Computed values

Within DFT (PBEsol), CuGaInO₄ (space group R3m) is found to have a formation enthalpy of -1.41 eV per atom.

Cr₂Hf₄BN (space group P-3m1) was studied in DFT (PBEsol) (remark: doubtful: it includes the strain energy of another functional's geometry), where its formation enthalpy equals -0.34 eV per atom.

Within TPSS, Ti₄CN₃ (space group Pm-3m) is found to have a formation enthalpy of -1.65 eV per atom.

Within MACE-MPA-0 (machine-learned potential), Ga₂InP₃ (space group R3) is found to have a formation enthalpy of -0.34 eV per atom.

Ta₃SbO₁₀ (space group Pm) was studied in SCAN (remark: doubtful: it includes the strain energy of another functional's geometry), where its formation enthalpy equals -2.65 eV per atom.

Within MACE-MPA-0 (machine-learned potential), Ta₃W₄ (space group I4mm) is found to have a formation enthalpy of 0.27 eV per atom.

AlBP₂ (space group R3m) was studied in SCAN (remark: doubtful: it includes the strain energy of another functional's geometry), where its formation enthalpy equals -0.34 eV per atom.

CuAu-ordered AlGaN₂ was studied in DFT (r2SCAN), where its formation enthalpy equals -1.17 eV per atom.

Within PET-OMat-S (machine-learned potential), Pd₈Ge₃Si₅ (space group Cm) is found to have a formation enthalpy of -0.49 eV per atom.

Hf4AlGa (space group P4/mcc) was studied in PET-MAD-S 1.6 (machine-learned potential), where its formation enthalpy equals -0.39 eV per atom.

V₂SrAs₂ (space group P-3m1) was studied in DFT (PBEsol), where its formation enthalpy equals -0.57 eV per atom.

Within PBE+D3, lead metastannate (PbSnO₃) (space group R32) (remark: doubtful: it includes the strain energy of another functional's geometry) is found to have a formation enthalpy of -1.25 eV per atom.

Ni₃CoSi₈ (space group Pmmm) was studied in DFT (PBEsol), where its formation enthalpy equals -0.51 eV per atom.

Within SevenNet-l3i5+D3(BJ) (machine-learned potential), BiAl₂PO₈ (space group P222) is found to have a formation enthalpy of -1.75 eV per atom.

SnCs₂Cl₃I₃ (space group R3m) was studied in SevenNet-l3i5 (machine-learned potential), where its formation enthalpy equals -1.29 eV per atom.

Within vdW-DF, HgZn₂S₂Se (space group P3m1) is found to have a formation enthalpy of -0.68 eV per atom.

ScB3N4 (space group Pmm2) was studied in rev-vdW-DF2, where its formation enthalpy equals -0.59 eV per atom.

Zn5S4Se (space group R3m) was studied in WC (remark: doubtful: it includes the strain energy of another functional's geometry), where its formation enthalpy equals -0.77 eV per atom.

WMoSe₄ (space group P-3m1) was studied in PBE+D3(BJ), where its formation enthalpy equals -0.62 eV per atom.

PbMnSTe (space group R3m) was studied in DFT (PBEsol) (remark: not the ground state), where its formation enthalpy equals -0.14 eV per atom.

CSi₉ (space group I-4m2) was studied in DFT (PBE), where its formation enthalpy equals 0.17 eV per atom.

LuGa2AlO6 (space group R3) was studied in DFT (r2SCAN) (remark: doubtful: it includes the strain energy of another functional's geometry), where its formation enthalpy equals -2.75 eV per atom.

SnSi₅ (space group Imm2) was studied in DFT-LDA, where its formation enthalpy equals 0.06 eV per atom.

Within DFT (PBE), Lu3Mn9Ni2 (space group Immm) is found to have a formation enthalpy of 0.00 eV per atom.